{"compound": "first-order saddle point on the gas-phase ligand-exchange pathway from SnCl₄ + SiH₂I₂ to SnCl₃I + SiH₂ClI", "system": "via the spin-singlet route", "method": "ωB97X-D3(BJ)", "r(Sn–Cl) for the bond being broken [angstrom]": 2.69, "Mayer bond index of the breaking Sn···Cl bond": 0.45, "r(Si–I) for the bond being broken [angstrom]": 2.67, "Mayer bond index of the breaking Si···I bond": 0.68, "Sn···I separation in the nascent bond [angstrom]": 2.70, "Mayer bond order (MBO) of the Sn–I bond being formed": 0.81}
{"compound": "gas-phase reaction AlClF2 → AlClF + F", "method": "CCSD(T)//PBE0-D3(BJ)", "remark": "not checked against measurements", "ΔHr(T = 298 K) [kJ/mol]": 646.5}
{"compound": "aqueous [B(C6H6O7)(OH)(H2O)]", "system": "tetrahedral, singlet, ligand bound by 1 alcohol O and 1 carboxyl O, protonated at carboxyl O ×2; ligand, in any protonation state: citrate", "method": "B3LYP-D4/C-PCM with no outer waters", "harmonic frequency of the highest-energy normal mode [cm⁻¹]": 3827}
{"compound": "amorphous Si₃N₄ surface with 4.3 NH₂ nm⁻² and 4.3 NH nm⁻²", "system": "reaction W(CO)6 → WC6O6* (in which the surface's Si-N bond parts), surface cell area 1.16 nm²", "method": "rev-vdW-DF2//r2SCAN+rVV10", "remark": "r2SCAN+rVV10 missed its lab check on barriers; its edge-sharing tetrahedra may be unusually reactive; one patch of a glass that a learned potential made; the slab has a lower form", "energy barrier with respect to the adsorbed state [eV]": 1.11, "TS energy relative to separated reactants [eV]": 0.64}